First-principles data

HgICl [Pmmn, No. 59] / r2SCAN+D4 / computed smallest direct bandgap minus fundamental bandgap of an isolated layer 0.11 eV / depth of the highest occupied state below the vacuum level in an isolated layer 6.59 eV / vacuum level offset ΔE_vac between the two sides of an isolated layer 0.87 eV / computed band gap increase from bulk to freestanding monolayer 0.64 eV / net sheet magnetisation of a free-standing layer 0 μB per nm²
KBi(IO3)4 [Cc] / r2SCAN+rVV10 / computed smallest direct bandgap minus fundamental bandgap of an isolated layer 0.02 eV / depth of the highest occupied state below the vacuum level in an isolated layer 7.48 eV / vacuum level offset ΔE_vac between the two sides of an isolated layer 0.11 eV / computed band gap increase from bulk to freestanding monolayer 0.03 eV / net sheet magnetisation of a free-standing layer 0 μB per nm²